First-principles data

When H trapped at a vacancy of Nb in tetragonal Nb4N3 (#139) (the lowest of the inequivalent Nb sites, H next to 5 Nb) is calculated with DFT (r2SCAN), the lowest of the three local vibrational mode energies of H (host atoms fixed) is 75 meV, the H vibrational energy ħω (middle of three modes, frozen host lattice) is 75 meV and the energy of the highest of the three local vibrational modes of H in a frozen host lattice is 137 meV.